Simulation summary

## BaCaSi [No. 62], (100) face, 4.2 Å slab
r2SCAN+rVV10 results
calculated smallest direct gap: 0.535 eV